Al3BN2P2 [P3m1] by r²SCAN -> near-Fermi-level density of states (DOS, window half-width ≈ 0.4 eV) 0.039 states/eV per atom
Ta3Ge2 [P4/mbm], neutral vacancy on the Ge sublattice, 30-atom simulation cell by PBEsol -> near-Fermi-level density of states (DOS, window half-width ≈ 0.4 eV) 0.466 states/eV per atom
Hf2Ti4NbN7 [I4mm], Zr substituting for Ti (site 4 of 4), 25% Zr by TM -> near-Fermi-level density of states (DOS, window half-width ≈ 0.4 eV) 0.410 states/eV per atom
VMoC [Pca2_1] by r²SCAN -> near-Fermi-level density of states (DOS, window half-width ≈ 0.4 eV) 0.535 states/eV per atom
Ca2Pt3CuGa4 [P-4m2], neutral Ca antisite on the Pt site (4-fold site), 30-atom simulation cell by r2SCAN+D3(BJ) -> near-Fermi-level density of states (DOS, window half-width ≈ 0.4 eV) 0.455 states/eV per atom
CuGa4Al [I4/mcm], neutral vacancy on the Cu sublattice, 24-atom simulation cell by PBEsol -> near-Fermi-level density of states (DOS, window half-width ≈ 0.4 eV) 0.332 states/eV per atom
Pd5Ag [P4/mmm], neutral O interstitial, 54-atom simulation cell by HSE03 -> near-Fermi-level density of states (DOS, window half-width ≈ 0.4 eV) 1.026 states/eV per atom
Zr8C2SO [C2/m] by PBEsol -> near-Fermi-level density of states (DOS, window half-width ≈ 0.4 eV) 0.768 states/eV per atom, highest zone-center phonon frequency of the computed cell 555.9 cm⁻¹, E_mix (ref. Zr4CO and Zr4CS, both P2/m) 31.01 meV/atom
Ca6RuO8 [Fm-3m], vanadium replacing Ru, 1 out of 4 by r2SCAN+rVV10 -> near-Fermi-level density of states (DOS, window half-width ≈ 0.4 eV) 0.195 states/eV per atom, DOS spin polarization near EF -27.99 %, total spin magnetic moment of the cell 6.335 μB, maximum site-projected spin moment 1.245 μB
Bi2Pd [Fm-3m], neutral Bi vacancy, 24-atom cell by MS-B86bl -> near-Fermi-level density of states (DOS, window half-width ≈ 0.4 eV) 0.454 states/eV per atom
Sr2Ir5Ge4 [Fmmm], neutral vacancy on the Ir sublattice (site 2 of 3), 33-atom simulation cell by HISS -> near-Fermi-level density of states (DOS, window half-width ≈ 0.4 eV) 0.299 states/eV per atom
Ti3Nb2W2N7 [P3m1] by r2SCAN+D3(BJ)-ATM+SOC -> near-Fermi-level density of states (DOS, window half-width ≈ 0.4 eV) 0.356 states/eV per atom